With r2SCAN, we obtain for Pt dissolved in RhSi (Pnma, No. 62) (rich limits from the elemental reference phases or the onset of spontaneous vacancy formation, neglecting secondary compound phases) (remark: this method missed its lab check; this route is in doubt) a Q (V_Si mechanism, equilibrium, Rh-rich, from the most stable site) of 2.73 eV and a Si-rich equilibrium activation enthalpy of diffusion via V_Si, with its most stable site as the zero of energy of 7.81 eV.
With optB86b-vdW on r2SCAN geometries, we obtain for Li dissolved in NbSi2 (P6_222, No. 180) (rich limits from the elemental reference phases or the onset of spontaneous vacancy formation, neglecting secondary compound phases) (remark: the same calculation in r2SCAN missed its lab check) a Q (V_Si mechanism, equilibrium, Nb-rich, from the most stable site) of 2.29 eV and a Si-rich equilibrium activation enthalpy of diffusion via V_Si, with its most stable site as the zero of energy of 3.44 eV.
Calculations on Cd dissolved in WSi2 (I4/mmm, No. 139) (rich limits from the elemental reference phases or the onset of spontaneous vacancy formation, neglecting secondary compound phases) with RPBE on r2SCAN geometries (remark: the same calculation in r2SCAN missed its lab check; may not be converged with the cell's size; this route is in doubt) yield a Q (V_Si mechanism, equilibrium, W-rich, from the most stable site) of 2.12 eV and a Si-rich equilibrium activation enthalpy of diffusion via V_Si, with its most stable site as the zero of energy of 2.58 eV.
Calculations on dissolved K in TiSi (Pnma) (rich limits set by the pure elements or spontaneous vacancies, ignoring other compounds) with r2SCAN (remark: this method missed its lab check; this route is in doubt) yield a Q (V_Si mechanism, equilibrium, Ti-rich, from the most stable site) of 1.96 eV and a Si-rich equilibrium activation enthalpy of diffusion via V_Si, with its most stable site as the zero of energy of 5.82 eV.